Simulation summary

With r2SCAN with HSE06 band edges, we obtain for Na on Ga's site in wurtzite GaN (P63mc) (remark: a further charge may be stable) a highest stable charge of 1 e and a lowest stable charge of -2 e.
With r2SCAN, we obtain for interstitial C at the coincidence interface of Al-terminated θ-CuAl2(001) with Ti(0001) (most favorable interstitial site, one solute per 1.08 nm² of interface, 3:15 coincidence of surface cells, twist angle 15°, in-plane strains of 0.1% and -3.6% in Ti) (remark: not checked against measurements; an idealized interface, with no sites tried inside the Ti; the partner has distorted; the host has moments that may be an artifact; the interface was relaxed in a higher electronic state) a segregation energy from an interstitial site in bulk CuAl2 (negative if bound) of -2.43 eV.
Calculations on ZrO₂ (polar orthorhombic Pca2₁) doped with Gd on 6.25% of the cation sublattice and charge-balanced by vacancies on 1.56% of O sites ((001) film, equibiaxial strain +1%, one SQS realization (Zr₃₀Gd₂O₆₃), lowest unconstrained path found for polarization switching in 32 f.u.) with HSE06 on r2SCAN+rVV10 geometries (remark: 4f levels left out) yield a computed band gap (at the transition state) of 5.47 eV.
With r2SCAN+rVV10//rev-vdW-DF2, we obtain for *SiI₃CH₃ → *SiI₂CH₃ + *I on NbSi₂(101̄2) (Si-terminated) (remark: not checked against measurements; an adsorbed state has a lower form, perhaps behind a barrier) a reaction energy (each species adsorbed separately) of -1.47 eV.